Calculated properties

SiO2 on 4H-SiC(1-100), mean line of the regular Si atoms inside the amorphous SiO2 in a stack; HSE06 ΔSCF (remark: one small model of the interface; the frozen core made Si's shifts 12% too large in test molecules; includes this model's interface dipole); EB − ⟨EB⟩ for Si 2p (average taken inside the 4H-SiC): 2.61 eV